Calculated properties

MgSe₃Zn₂ [P3m1, #156], (11-20) face, 8.1 Å film by HSE06 -> electron affinity (EA) 3.3 eV
rhombohedral germanium(II) telluride, (11-20) face, 8.3 Å film by PBEsol -> electron affinity (EA) 4.1 eV [experiment: GeTe (R3m): electron affinity = 4.2 eV (2e+20 carriers per cm³, from Al-Al2O3-GeTe junction, tunnelling)]
Ga₆S₂SeTe₃, neutral sulfur-site vacancy in a sheet, 36-atom cell by PBEsol (remark: doubtful) -> electron affinity (EA) 4.9 eV
ordered Sn₀.₅Si₀.₅O₂ [Cmmm, #65], (010) face, 6.4 Å film by HSE06@PBE -> electron affinity (EA) 5.4 eV
GST-124 (GeSb₂Te₄) [R3m, #160], nanosheet, 1 layer by HSE06 (remark: doubtful) -> electron affinity (EA) 4.8 eV
LiAgF4 [P21/c], (001) surface, 4.0 Å film by r²SCAN -> electron affinity (EA) 6.6 eV
CdMgO₄Zn₂ [P3m1, #156], (11-20) face, 4.9 Å film by LDA -> electron affinity (EA) 4.5 eV
O₄RuTi [Cmmm, #65], (010) face, 6.6 Å film by HSE06 (remark: doubtful: this k-mesh is coarse for a metal) -> electron affinity (EA) 5.2 eV